Calculated properties

Formula & Space group & Case & experimental value & Theory & Remark & Work function Φ [eV] \\
\hline
(010)-oriented TiNbGe$_{2}$ surface & Cmmm, no. 65 & t$_{film}$ = 7.0 Å & - & PBE & - & 3.66 \\
α-NiS & P63/mmc & (10-10) surface, 8.8 Å film & - & vdW-DF-C09 & - & 5.29 \\
(100)-oriented ZrCuInBi surface & P4/nmm, no. 129 & t$_{film}$ = 6.3 Å & - & PW91 & - & 4.05 \\
WMo & - & (001) surface slab, roughly 9 Å in thickness, a {110} face of the cubic parent, outermost molybdenum substituted with tantalum & - & PBE & - & 4.75 \\
hcp Pt & P63/mmc & (11-20) surface, 6.9 Å film & Pt (Fm-3m): work function 5.4 eV & PW91 & - & 5.04 \\
Ag2PdO2 & Immm & (010) surface, 4.6 Å film & - & r2SCAN & - & 5.00 \\
(101)-oriented dizirconium silicide surface & I4/mcm, no. 140 & t$_{film}$ = 10.3 Å & - & PBEsol & - & 3.39 \\
(001)-oriented FeB-type hafnium monosilicide surface & Pnma, no. 62 & t$_{film}$ = 13.0 Å & - & r2SCAN & - & 4.09 \\
(100)-oriented TiGaSb surface & Fdd2, no. 43 & t$_{film}$ = 6.6 Å & - & PBEsol & - & 4.15 \\
(001)-oriented Co$_{2}$Ni$_{2}$Cu surface & Immm, no. 71 & t$_{film}$ = 6.2 Å & - & PBEsol & - & 4.57 \\
(100)-oriented Cu3Ti-type Cu$_{3}$Sn surface & - & t$_{film}$ = 8.5 Å & - & r2SCAN & - & 4.67 \\
Ga$_{2}$TeSe & - & neutral Ga-on-Se antisite in a sheet, supercell of 36 atoms & - & PBEsol & doubtful & 4.92 \\